PBEsol on HSE06 geometries predicts that Ti on Hf's site next to Zr on Hf's site in monoclinic HfO2 [P21/c] (charge +1, spin 1/2, about C1 symmetry) has a net spin on all the Hf atoms of -0.03 electrons, a net spin on all the O atoms of 1.07 electrons, a net spin on all the Ti atoms of -0.03 electrons and a net spin on all the Zr atoms of -0.01 electrons.